additional magnesium atom in the amorphous ZrSiO4 matrix, EF − E_VBM = Eg/2; PBEsol on r2SCAN geometries (remark: not checked against measurements; a learned potential made the glass); stable charge state q 2 e
As substituting for Si at the coincidence interface of tetragonal MoSi2(110) with Ru(0001), one solute atom per 1.24 nm², matched at 7:19 surface cells, rotated by 4.2°, Ru strained by 1.6% and 1.3%; RPBE (remark: the same calculation in r2SCAN missed its lab check; an idealized interface, with no sites tried inside the Ru; the conductor would break within itself first); Rice-Wang change in cleavage work per impurity atom (negative when embrittling), impurity left on the MoSi2 side of the cleaved interface -0.57 eV
hydroxylated α-Al2O3(0001) slab carrying 15.3 bridging OH groups per square nanometer of surface, surface O atom (bonded to H and 2 Al, and to Al of the adsorbate; donating 2 H bonds to O; 0.1 Å below the adsorbate-free surface's top heavy atom; one of 2 alike) beside the adsorbed product of the step O-AlH2(NEtMe2)* + H2O → O-AlH(OH)(NEtMe2)* + H2 (earlier: AlH3(NEtMe2) binds at O-H and loses H as H2), θ = 0.73 nm⁻²; PBEsol ΔSCF on r2SCAN+rVV10 geometries (remark: its lab check passed, but had no case like this; the product may have lower forms); EB(O 1s) (adsorbate-free surface E_vac = 0, calibrated to one experimental line) 535.85 eV; binding energy offset of the oxygen 1s photoemission peak from the substrate's own peak 1.51 eV
gaseous WCl5(NEt2), name: pentachloro(diethylamido)tungsten; PBE0-D3(BJ)//ωB97X-D3(BJ) (remark: not checked against measurements); vertical ionization energy 9.26 eV; vertical electron affinity 3.36 eV; adiabatic electron affinity (AEA) 3.56 eV; vertical detachment energy of the anion 3.70 eV
monoclinic hafnia, Y–W complex (Y_Hf–W_Hf), charge -1, spin 1, about C1 symmetry, nucleus: W with 7 O at 1.99 to 2.19 Å, part of the defect and with the most spin; HSE06 (remark: transition-metal guests' couplings missed their lab check; much of the isotropic part may be the PAW potential's error; the PAW potential made test molecules' isotropic parts too large; the orbital term is left out, and may be large; the isotropic part lacks core polarization; in a test radical the isotropic part was over 25% off the all-electron value); tungsten-183 principal hyperfine parameter of least magnitude -159 MHz; ¹⁸³W A-tensor principal component with the second-largest absolute value -179 MHz; largest-magnitude ¹⁸³W HFC principal component -199 MHz
clean GaAs(110) surface with an adsorbed Sb_6 cluster, not reacted with the substrate; PBEsol (remark: the same calculation in r2SCAN+rVV10 missed its lab check); energy of the heaped or upright form relative to the flat-lying form -0.45 eV
cubic BAs (F-43m), Bi on B's site, in its lowest form at each charge; HSE06 (remark: not checked against measurements); (+1/+2) charge transition level above the VBM 0.60 eV; pressure coefficient of the energy separation from the VBM up to the (+2/+1) level 1 meV/GPa; pressure coefficient of the energy separation from the (+2/+1) level up to the CBM -7 meV/GPa
beta-gallium(III) oxide (C2/m, monoclinic), Fe–Ca complex (Fe_Ga–Ca_Ga), charge -1, spin 5/2, on the Ga site with 6 O at a mean 2.00 Å and the Ga site with 6 O at a mean 2.00 Å, about C1 symmetry, nucleus: O with 3 Ga at 1.85 to 2.11 Å and 1 Fe at 2.08 Å, 2.08 Å from the atom with the most spin; r2SCAN on HSE06 geometries; ¹⁷O quadrupole coupling constant -2.78 MHz; site spin magnetisation (Voronoi-cell integration) 0.089 electrons